First-principles data

| compound | symmetry | system | functional | remark | result | measured |
|---|---|---|---|---|---|---|
| orthorhombic TiNbMo₁₄ | Cmmm, #65 | neutral Mo vacancy (VMo) (site 6 of 6), calculated in a cell of 32 atoms | optB88-vdW | - | electronic DOS in a window of about ±0.4 eV centered on the Fermi energy 0.663 states/eV per atom | - |
| monoclinic hafnium digermanide | C2/c, #15 | - | GAM | - | electronic DOS in a window of about ±0.4 eV centered on the Fermi energy 0.313 states/eV per atom | - |
| tetragonal La₂AgAu₃Sn₄ | P4̄m2, #115 | neutral antisite Au on the La sublattice (AuLa), calculated in a cell of 30 atoms | r2SCAN+SOC | - | electronic DOS in a window of about ±0.4 eV centered on the Fermi energy 0.357 states/eV per atom | - |
| cubic iron | Fm3̄m, #225 | Ir at a substitutional site (IrFe), sublattice concentration 1/27 | DFT (PBEsol) | doubtful | electronic DOS in a window of about ±0.4 eV centered on the Fermi energy 1.458 states/eV per atom; spin polarisation of the electronic states near the Fermi level -1.45 %; largest on-site spin moment 1.433 μ_B | - |
| rhombohedral Ti₃Al₂ | R3̄m, #166 | neutral Ti vacancy (VTi) (next to 6 Al and 8 Ti), calculated in a cell of 35 atoms | DFT (PBEsol) | - | electronic DOS in a window of about ±0.4 eV centered on the Fermi energy 0.997 states/eV per atom; net spin magnetisation per cell 0.000 μ_B; largest on-site spin moment 0.000 μ_B | - |
| cubic nickel digermanide | Fm3̄m, #225 | neutral C interstitial (Cᵢ), calculated in a cell of 24 atoms | LAK | - | electronic DOS in a window of about ±0.4 eV centered on the Fermi energy 0.367 states/eV per atom | - |
| tetragonal ScPt₉Sn₂ | P4/mmm, #123 | Ge atom occupying a Sn lattice site (GeSn), sublattice concentration 1/4 | HSE06 hybrid DFT | - | electronic DOS in a window of about ±0.4 eV centered on the Fermi energy 0.362 states/eV per atom | - |
| hexagonal TaIrCo | P6₃/mmc, #194 | - | WC | - | electronic DOS in a window of about ±0.4 eV centered on the Fermi energy 0.671 states/eV per atom | - |
| tetragonal Fe₄CoPd₂Ni | P4/mmm, #123 | - | DFT (PBEsol) | - | electronic DOS in a window of about ±0.4 eV centered on the Fermi energy 0.956 states/eV per atom; spin polarisation of the electronic states near the Fermi level -44.46 %; largest on-site spin moment 2.698 μ_B | - |
| trigonal In₃Al₃N₂As₄ | P3m1, #156 | neutral In vacancy (VIn) (next to 4 As), calculated in a cell of 36 atoms | HSE06 hybrid DFT | - | electronic DOS in a window of about ±0.4 eV centered on the Fermi energy 0.173 states/eV per atom | - |
| V2MoMn | P4/mmm | Fe substituting for Mn, 1 in 8 | r2SCAN meta-GGA | - | electronic DOS in a window of about ±0.4 eV centered on the Fermi energy 0.573 states/eV per atom | - |
| trigonal Ti₂TaRu₆Al₃ | P3̄m1, #164 | neutral Ti vacancy (VTi), calculated in a cell of 36 atoms | r2SCAN meta-GGA | - | electronic DOS in a window of about ±0.4 eV centered on the Fermi energy 0.642 states/eV per atom | - |
| tetragonal SrCa₂Ga₂ | P4/mbm, #127 | neutral antisite Ca on the Sr sublattice (CaSr), calculated in a cell of 30 atoms | r2SCAN meta-GGA | - | electronic DOS in a window of about ±0.4 eV centered on the Fermi energy 0.738 states/eV per atom | - |
| MnAl12 | Im-3 | Pb substituting for Mn, 1 in 4 | DFT (PBEsol) | - | electronic DOS in a window of about ±0.4 eV centered on the Fermi energy 0.382 states/eV per atom | - |
| orthorhombic YSc₂O₄ | Cmcm, #63 | P atom occupying an O lattice site (PO) (next to 2 Sc and 2 Y), sublattice concentration 1/24 | r2SCAN meta-GGA | - | electronic DOS in a window of about ±0.4 eV centered on the Fermi energy 0.185 states/eV per atom | - |
| rhombohedral SrY₄Se₅ | R3̄m, #166 | Lu atom occupying an Y lattice site (LuY) (site 2 of 2), dopant: Lu, 6.25% | rMS-RPBEl | - | electronic DOS in a window of about ±0.4 eV centered on the Fermi energy 0.404 states/eV per atom | - |
| isoferroplatinum (FePt₃) | - | - | TM | not the ground state | electronic DOS in a window of about ±0.4 eV centered on the Fermi energy 1.004 states/eV per atom; spin polarisation of the electronic states near the Fermi level -36.22 %; largest on-site spin moment 3.300 μ_B | ordered moment = 3.3 μB (Cu3Au type, for Fe, atomically ordered, neutron diffraction) |
| tetragonal VTaO₄ | I4̄m2, #119 | - | DFT (PBEsol) | - | electronic DOS in a window of about ±0.4 eV centered on the Fermi energy 0.486 states/eV per atom; spin polarisation of the electronic states near the Fermi level 91.12 %; largest on-site spin moment 1.546 μ_B | - |
| tetragonal WSi | P4/nmm, #129 | As atom occupying a Si lattice site (AsSi), sublattice concentration 1/16 | r2SCAN+SOC | - | electronic DOS in a window of about ±0.4 eV centered on the Fermi energy 0.273 states/eV per atom | - |
| trigonal PdPtSb₂ | P3̄m1, #164 | Si atom occupying a Sb lattice site (SiSb), sublattice concentration 1/18 | WC | - | electronic DOS in a window of about ±0.4 eV centered on the Fermi energy 0.461 states/eV per atom | - |
| tetragonal YHfIr₂ | P4/mmm, #123 | Na atom occupying a Hf lattice site (NaHf), sublattice concentration 1/8 | DFT (PBEsol) | - | electronic DOS in a window of about ±0.4 eV centered on the Fermi energy 0.463 states/eV per atom | - |
| orthorhombic ScIrGa | Pnma, #62 | Ge atom occupying a Ga lattice site (GeGa), sublattice concentration 1/8 | DFT (PBEsol) | - | electronic DOS in a window of about ±0.4 eV centered on the Fermi energy 0.513 states/eV per atom | - |
| RuIr3 | P4/mmm | neutral Ru vacancy, 32-atom cell | AM05 | - | electronic DOS in a window of about ±0.4 eV centered on the Fermi energy 0.980 states/eV per atom | - |
| tetragonal Fe₄IrCoSi₂ | P4̄m2, #115 | neutral Ir vacancy (VIr), calculated in a cell of 32 atoms | HSE06 hybrid DFT | - | electronic DOS in a window of about ±0.4 eV centered on the Fermi energy 0.277 states/eV per atom; spin polarisation of the electronic states near the Fermi level -8.34 %; net spin magnetisation per cell 48.88 μ_B; largest on-site spin moment 3.163 μ_B | - |
| hexagonal FePd₃ | P6₃/mmc, #194 | Co atom occupying a Fe lattice site (CoFe), sublattice concentration 1/6 | AM05 | - | electronic DOS in a window of about ±0.4 eV centered on the Fermi energy 0.986 states/eV per atom; spin polarisation of the electronic states near the Fermi level -47.89 %; net spin magnetisation per cell 23.81 μ_B; largest on-site spin moment 3.213 μ_B | - |
| trigonal Nb₂Ru | P3̄m1, #164 | neutral Nb vacancy (VNb) (next to 2 Nb and 6 Ru), calculated in a cell of 54 atoms | HSE06 hybrid DFT | - | electronic DOS in a window of about ±0.4 eV centered on the Fermi energy 0.421 states/eV per atom | - |
| CaRhGa3 | I4mm | - | r2SCAN meta-GGA | - | electronic DOS in a window of about ±0.4 eV centered on the Fermi energy 0.446 states/eV per atom | - |
| tetragonal Mg₂Pt₅Cu | I4/mmm, #139 | neutral Mg vacancy (VMg), calculated in a cell of 32 atoms | mBEEF | - | electronic DOS in a window of about ±0.4 eV centered on the Fermi energy 0.648 states/eV per atom | - |
| tetragonal CrFeNi₆ | P4/mmm, #123 | - | r2SCAN+rVV10 | - | electronic DOS in a window of about ±0.4 eV centered on the Fermi energy 0.855 states/eV per atom; spin polarisation of the electronic states near the Fermi level 14.09 %; largest on-site spin moment 3.207 μ_B | - |
| Ti₂AlC MAX phase | P6₃/mmc, #194 | - | DFT (PBEsol) | - | electronic DOS in a window of about ±0.4 eV centered on the Fermi energy 0.389 states/eV per atom | - |
| monoclinic Mg₅ZnIn₂ | C2/m, #12 | neutral antisite In on the Mg sublattice (InMg) (next to 4 In, 6 Mg and 2 Zn), calculated in a cell of 32 atoms | DFT-LDA | - | electronic DOS in a window of about ±0.4 eV centered on the Fermi energy 0.371 states/eV per atom | - |
| ZrNb3CN3 | P3m1 | neutral C vacancy, 32-atom cell | HSE06 hybrid DFT | - | electronic DOS in a window of about ±0.4 eV centered on the Fermi energy 0.284 states/eV per atom | - |